First-principles data

GGA-PBE run on AlCuSSe (R3m) finished: length of lattice vector a = 3.882 angstrom, c lattice constant = 19.27 angstrom, theoretical density = 3.992 g/cm3, avg. NN distance r_NN = 2.286 angstrom, shortest bond length from Se to its first coordination sphere = 2.494 angstrom, distance from Se to its farthest first-shell neighbor = 2.494 angstrom
GGA-PBEsol run on Cd2AsBr (P3m1), +0.5% biaxial strain parallel to (0001) finished: length of lattice vector a = 4.465 angstrom, c lattice constant = 7.102 angstrom, theoretical density = 5.141 g/cm3, avg. NN distance r_NN = 2.633 angstrom, shortest bond length from Cd to its first coordination sphere = 2.539 angstrom, distance from Cd to its farthest first-shell neighbor = 2.584 angstrom
rVV10 run on Mo3ZrTe8 (Pm), under 2 GPa pressure finished: length of lattice vector a = 6.596 angstrom, cell length b = 3.545 angstrom, c lattice constant = 13.45 angstrom, theoretical density = 7.409 g/cm3, avg. NN distance r_NN = 2.791 angstrom, shortest bond length from Mo to its first coordination sphere = 2.731 angstrom
GGA-PBEsol run on Lu2AgTl (Fm-3m), at 4.5 GPa finished: length of lattice vector a = 7.053 angstrom, theoretical density = 12.54 g/cm3, avg. NN distance r_NN = 3.054 angstrom, shortest bond length from Tl to its first coordination sphere = 3.054 angstrom, distance from Tl to its farthest first-shell neighbor = 3.054 angstrom, relative volume change = -4.978 %
GGA-PBE run on TiZrZn2O6 (C2/m) finished: length of lattice vector a = 12.69 angstrom, cell length b = 3.167 angstrom, c lattice constant = 6.720 angstrom, theoretical density = 4.741 g/cm3, avg. NN distance r_NN = 1.957 angstrom, angle between the a and c axes of the conventional cell = 108.5 deg
GGA-PBEsol run on SnPb4SeTe4 (R3m) finished: length of lattice vector a = 4.484 angstrom, c lattice constant = 54.93 angstrom, theoretical density = 8.004 g/cm3, avg. NN distance r_NN = 3.152 angstrom
GGA-PBE run on Cd2SSe (R-3m), +0.8% biaxial strain parallel to (0001) finished: length of lattice vector a = 4.006 angstrom, c lattice constant = 19.37 angstrom, theoretical density = 6.213 g/cm3, avg. NN distance r_NN = 2.803 angstrom, shortest bond length from Se to its first coordination sphere = 2.857 angstrom, distance from Se to its farthest first-shell neighbor = 2.857 angstrom
r2SCAN meta-GGA run on TiZrSr2O6 (I4/m) finished: length of lattice vector a = 5.651 angstrom, c lattice constant = 8.113 angstrom, theoretical density = 5.260 g/cm3, avg. NN distance r_NN = 2.111 angstrom, shortest bond length from Ti to its first coordination sphere = 1.967 angstrom, distance from Ti to its farthest first-shell neighbor = 1.971 angstrom